First-principles data

The V_Co–B complex in cobalt disilicide (Fm-3m) (B next to 8 Si, including the vacancy's formation, B taken from α-rhombohedral B, removed Co referred to the pure element) was studied in r²SCAN (remark: not checked against measurements), where its solution energy E_sol excluding zero-point energy equals 1.40 eV. A scandium–yttrium defect pair (Sc_Hf–Y_Zr) in HZO (Pc) (polar orthorhombic phase, Hf and Zr in alternate (001) planes, charge -1, spin 1/2, about C1 symmetry) was studied in HSE06 (remark: this charge is never the stable one), where its net unpaired spin on all hafnium atoms combined equals -0.01 electrons, its net unpaired spin on all oxygen atoms combined equals 1.04 electrons, its net unpaired spin on all scandium atoms combined equals -0.01 electrons, its net unpaired spin on all yttrium atoms combined equals 0.00 electrons and its net unpaired spin on all zirconium atoms combined equals -0.01 electrons. O_i near the m-HfO2(001)/a-SiO2 interface (5.5 Å into the amorphous SiO2 from interface 1, bonded to 1 O at charge +2, bonded to 2 Si at charge -2) was studied in HSE06 (remark: one site in one model; a metastable level; the defect moves or rebonds away from this site; its depth differs with its charge; this method missed its lab check; includes rebonding), where its optical charge-transition level (+1 → 0) above EV of m-HfO2 equals 4.24 eV, its relaxation energy after the vertical transition from charge +1 to 0 equals 2.56 eV and its 1D configuration coordinate offset ΔQ, charge states +1/0 equals 17.1 amu^½ Å. the reaction RuCp2(g) + 15/2 O3(g) → Ru(s) + 10 CO2(g) + 5/2 H2(g) + 5/2 H2O(g) was studied in ωB97M-V with measured sublimation enthalpies (remark: this method missed its lab check), where its enthalpy of reaction at 298 K equals -62.70 eV.